compound & space group & case & functional & remark & result \\
\hline
rhombohedral GaInO4Zn & No. 160 & substitutional Ca on the In site, ordered model, charge -1 & r²SCAN & - & minimum principal value of the onsite force-constant tensor Φii of the calcium atom 6.2 eV/Å²; on-site IFC of Ca (intermediate axis) 13.3 eV/Å²; Ca self-force constant along the stiffest principal axis 13.3 eV/Å² \\
rutile O2Sn & - & substitutional Ca on the Sn site, charge -2 & PBEsol & - & minimum principal value of the onsite force-constant tensor Φii of the calcium atom 8.5 eV/Å²; on-site IFC of Ca (intermediate axis) 14.1 eV/Å²; Ca self-force constant along the stiffest principal axis 16.8 eV/Å² \\
cubic In2O3 & - & substitutional Ca on the In site, C2-symmetric In site, charge -1 & r²SCAN & - & minimum principal value of the onsite force-constant tensor Φii of the calcium atom 9.2 eV/Å²; on-site IFC of Ca (intermediate axis) 12.0 eV/Å²; Ca self-force constant along the stiffest principal axis 13.9 eV/Å² \\
zinc-blende GeSi & - & substitutional Ca on the Si site, ordered model, neutral, Ca relaxed off the site & PBEsol & rough, as its electronic state depends on the k-points; rough, as an atom is too loosely held to be harmonic; rough, as it relaxed to another structure than r2SCAN's; that move may be an artifact of one k-point; rough, as its distortion may be an artifact of one k-point; sensitive to a small gap between the defect's levels & minimum principal value of the onsite force-constant tensor Φii of the calcium atom 2.7 eV/Å²; on-site IFC of Ca (intermediate axis) 3.2 eV/Å²; Ca self-force constant along the stiffest principal axis 8.1 eV/Å² \\
ZB AsGa & - & substitutional Ca on the Ga site, charge -1 & PBEsol & from a small supercell, whose images affect the defect strongly & diagonal element of the isotropic on-site force-constant matrix of Ca 7.5 eV/Å² \\
cubic MgO & No. 225 & substitutional Ca on the Mg site, neutral & HSE06 & - & diagonal element of the isotropic on-site force-constant matrix of Ca 18.3 eV/Å² \\